{"compound": "amorphous HfO₂ surface with an OH density of 6.7 nm⁻²", "system": "reaction O-[C3H9Si]* + MoCl5 → O-MoCl4* + [C3H9Si]Cl at a full inhibitor layer of (dimethylamino)trimethylsilane (bound by SiMe3(NMe2) + H* → SiC3H9* + C2H7N; 2.5 per nm²), supercell area 1.19 nm², p_gas = 10 Pa", "method": "transition-state theory on HSE06-D3(BJ)//r²SCAN+rVV10", "remark": "not checked against measurements; an unconfirmed saddle; one patch of a glass that a learned potential made; other bonds change too; with estimated vibrations", "log10 of the net rate per site in s⁻¹ at 250 °C, ignoring competing reactions": -7.1, "log10 of the net rate per site in s⁻¹ at 400 °C, ignoring competing reactions": -5.9, "log10 of the net rate per site in s⁻¹ at 550 °C, ignoring competing reactions": -5.2}